Calculated properties

## gas-phase ion-pair formation e⁻ + Hguan → guan⁺ (rearranged) + H⁻ + e⁻, parent molecule: N,N'-diisopropyl-N'',N''-dimethylguanidine, guan: the neutral radical of the N,N'-diisopropyl-2-dimethylamidoguanidinato ligand
r2SCAN-D4//ωB97X-D3(BJ) results
remark: not checked against measurements
Eth (thermochemical, 0 K): 8.76 eV

## the gas-phase dissociative electron attachment e⁻ + acac → CH3CCHC(O)CH3 + O⁻, parent molecule: the neutral radical of the acetylacetonato ligand
CCSD(T)//ωB97X-D3(BJ) results
remark: not checked against measurements
Eth (thermochemical, 0 K): 3.98 eV

## dissociative attachment of a free electron to SbHCl2 (gas phase, products SbHCl⁻ and Cl)
CCSD(T)//ωB97X-D3(BJ) results
remark: not checked against measurements
Eth (thermochemical, 0 K): 1.62 eV

## the gas-phase ion-pair formation e⁻ + ZrCl(NH2)2 → ZrCl(NH2)⁺ + NH2⁻ + e⁻
CCSD(T)//ωB97X-D3(BJ) results
remark: not checked against measurements
Eth (thermochemical, 0 K): 10.48 eV